Simulation summary

Crystal & Symmetry & Method & Bulk modulus B [GPa] \\
\hline
rhombohedral Cr₃Se₄ & R-3 & MACE-MPA-0 (machine-learned potential) & 21 \\